DFT results

At the PBEsol level, a (010)-oriented Ba2Bi2O2Te3 surface (C2/m, no. 12) (6.5 Å thick film) shows a surface energy of 0.65 J/m^2.
At the PET-OMAD-S (machine-learned potential) level, a (100)-oriented Au2AgIn surface (I-4m2, no. 119) (8.2 Å thick film) shows a surface energy of 1.03 J/m^2.
At the MACE-MPA-0 (machine-learned potential) level, a (11-20)-oriented CaZnSbH surface (R-3m, no. 166) (10.8 Å thick film) shows a surface energy of 0.50 J/m^2.
According to r2SCAN, a (100)-oriented Zn2SnSiAs4 surface (I-42m, no. 121) (11.4 Å thick film) has a surface energy of 0.85 J/m^2.
According to PET-OMAD-S (machine-learned potential), a (100)-oriented ScAlGe surface (C2/m, no. 12) (12.3 Å thick film) has a surface energy of 1.08 J/m^2.
At the PBEsol level, a (010)-oriented YWN3 surface (Pmc2_1, no. 26) (5.9 Å thick film) shows a surface energy of 0.92 J/m^2.
According to r²SCAN+D3(BJ), the (11-20) surface of HfTiPd4Al2 (P-6m2) (6.3 Å film) has a surface energy of 2.23 J/m^2.
According to PBEsol, a (11-20)-oriented CsPbTlCl6 surface (P312, no. 149) (10.8 Å thick film) has a surface energy of 0.11 J/m^2.
At the HISS level, the (001) surface of InP (P42/mnm) (10.4 Å film) (remark: doubtful: it includes the strain energy of another functional's geometry) shows a surface energy of 0.74 J/m^2. Measurements on InP (F-43m) find a surface energy of 0.86 J/m² ((110) face, fracture surface energy).
At the PBEsol level, a (010)-oriented PdNi2Ge2 surface (Pm, no. 6) (5.5 Å thick film) shows a surface energy of 1.60 J/m^2.
According to HISS, a (100)-oriented CoPtNi2 surface (I-4m2, no. 119) (7.2 Å thick film) (remark: doubtful: it includes the strain energy of another functional's geometry) has a surface energy of 1.32 J/m^2.
At the PBEsol level, a (001)-oriented Ti2Ta2Zn surface (Fmmm, no. 69) (11.0 Å thick film) shows a surface energy of 2.40 J/m^2.
At the HSE06 level, the (010) surface of NaO2Br (P21/c) (5.7 Å film) shows a surface energy of 0.12 J/m^2.
At the HSEsol+SOC level, a (100)-oriented LaZnAl surface (Imm2, no. 44) (4.6 Å thick film) (remark: doubtful: it includes the strain energy of another functional's geometry) shows a surface energy of 1.27 J/m^2.
According to HSE06, a (010)-oriented BaMnF4 surface (Cmc2_1, no. 36) (15.1 Å thick film) (remark: not the ground state) has a surface energy of 0.32 J/m^2.
According to SG4, the (10-10) surface of Ti2Al (P-62m) (8.7 Å film) (remark: doubtful: it includes the strain energy of another functional's geometry) has a surface energy of 1.98 J/m^2.